DFT results

Q: What does DFT-PBEsol give for GeHf2N4 (space group #11) (remark: doubtful)?
A: The hole effective mass (harmonic mean over directions) is 1.292 mₑ.

In experiments on unstrained TiO2 (anatase, I41/amd), the hole mass is 0.8 m_e.
Q: What does DFT-PBE give for titanium dioxide (space group #152) (+1% uniaxial strain along [11-20], other dimensions held) (remark: doubtful)?
A: The hole effective mass (harmonic mean over directions) is 1.674 mₑ.

Q: What does AM05 give for Zn2RbBO3Cl2 (space group #155)?
A: The hole effective mass (harmonic mean over directions) is 2.063 mₑ.

Q: What does SCAN give for K3Cl2Br (space group #164) (+1% biaxial strain in the (0001) plane)?
A: The hole effective mass (harmonic mean over directions) is 1.429 mₑ.

Task: estimate the PBE+D3(BJ) result for ordered AlSb0.5As0.5 (space group #115).
Answer: hole effective mass (harmonic mean over directions) 0.197 mₑ, Voigt–Reuss–Hill shear modulus 35.11 GPa, E_VRH 88.58 GPa, C11 115.9 GPa and C12 24.18 GPa

Q: What does PW91 give for Na3Li3CdBr8 (space group C2/m) (-0.75% biaxial strain in the (100) plane) (remark: doubtful)?
A: The hole effective mass (harmonic mean over directions) is 1.536 mₑ.

Q: What does DFT-PBEsol give for TiSi2O6 (space group #5) (+1% uniaxial strain along [010])?
A: The hole effective mass (harmonic mean over directions) is 2.711 mₑ, the strain energy is 0.007 meV per atom and the σ (uniaxial, tension positive) is 0.430 GPa.

Task: estimate the DFT-PBE result for GaCuMg4O6 (space group #10) (remark: doubtful).
Answer: hole effective mass (harmonic mean over directions) 2.733 mₑ

In experiments on unstrained NiF2 (tetragonal, P42/mnm), the ordered moment is 2 μB (for Ni, 23 K).
Task: estimate the DFT-PBEsol result for rutile NiF2 (space group P42/mnm) (+1.6% biaxial strain in the (001) plane, other dimensions held).
Answer: hole effective mass (harmonic mean over directions) 6.394 mₑ, max. atomic spin moment ms 1.573 μ_B, strain energy 4.367 meV per atom and mean in-plane stress σ∥ (positive = tensile) 3.850 GPa

Q: What does revPBE+D3 give for AlInCdO4 (space group #160) (-1.6% biaxial strain in the (11-20) plane) (remark: doubtful)?
A: The hole effective mass (harmonic mean over directions) is 2.731 mₑ.

Q: What does DFT-PBEsol give for InGa3O6 (space group R3) (+1% biaxial strain in the (0001) plane)?
A: The hole effective mass (harmonic mean over directions) is 1.596 mₑ, the strain energy is 2.383 meV per atom and the mean in-plane stress σ∥ (positive = tensile) is 3.982 GPa.

Q: What does DFT-PBE give for Mg2TiGeO6 (space group R3) (-0.8% biaxial strain in the (0001) plane)?
A: The hole effective mass (harmonic mean over directions) is 1.532 mₑ, the strain energy is 1.827 meV per atom and the mean in-plane stress σ∥ (positive = tensile) is -3.253 GPa.

Q: What does DFT-PBE give for HfSr2GeO6 (space group #225) (remark: doubtful)?
A: The hole effective mass (harmonic mean over directions) is 1.179 mₑ.

Q: What does r2SCAN+rVV10 give for a 2D form of SnSSe (-1.6% biaxial strain in its plane)?
A: The hole effective mass (harmonic mean over directions) is 0.344 mₑ.

Q: What does DFT (LDA) give for ScB5N6 (space group #155) (remark: doubtful)?
A: The hole effective mass (harmonic mean over directions) is 2.188 mₑ.

Task: estimate the LAK result for ordered Sc0.8In0.2N (space group #166).
Answer: hole effective mass (harmonic mean over directions) 0.417 mₑ

Task: estimate the GLLB-SC result for Zr3Hf2S7Se3 (space group #156).
Answer: hole effective mass (harmonic mean over directions) 0.401 mₑ

Q: What does GLLB-SC give for Zn2LiNa3S4 (space group #44) (at 5 GPa)?
A: The hole effective mass (harmonic mean over directions) is 0.695 mₑ.

Q: What does DFT-PBEsol give for InKP2S7 (space group #5) (-3% biaxial strain in the (010) plane) (remark: doubtful)?
A: The hole effective mass (harmonic mean over directions) is 0.994 mₑ.

Task: estimate the DFT (r2SCAN) result for ZrHfPbBaO6 (space group #47) (+2% uniaxial strain along [010], other dimensions held) (remark: doubtful).
Answer: hole effective mass (harmonic mean over directions) 1.742 mₑ

Q: What does DFT (r2SCAN) give for hexagonal La2O3 (space group P-3m1) (-3% biaxial strain in the (11-20) plane) (remark: doubtful)?
A: The hole effective mass (harmonic mean over directions) is 1.703 mₑ.

Q: What does DFT (r2SCAN) give for Cd6S2Se3Te (space group P3m1)?
A: The hole effective mass (harmonic mean over directions) is 0.305 mₑ.

Q: What does PBE+D3(BJ) give for AlB3P4 (space group #44)?
A: The hole effective mass (harmonic mean over directions) is 0.487 mₑ.

Q: What does PBE+D3(BJ) give for ZrPtS4 (space group P2/m)?
A: The hole effective mass (harmonic mean over directions) is 0.529 mₑ, the Voigt–Reuss–Hill shear modulus is 25.69 GPa, the E_VRH is 63.95 GPa and the ν_VRH is 0.245.